We ran LAK on r2SCAN geometries on an O atom (bonded to 3 In and 1 Ga; 2.76 Å from the defect) at interstitial H (charge -1; as H on metal; nearest metals Zn at 1.7 Å, In at 2.0 Å, Ga at 2.4 Å, Zn at 3.0 Å and Ga at 3.1 Å) in amorphous phase of InGaZnO<sub>4</sub> (3 K/ps quench) (remark: such values missed their lab check; a learned potential made the glass; usually not the lowest form at this charge) and found that its ¹⁷O NMR quadrupolar coupling parameter C_Q is -2.39 MHz.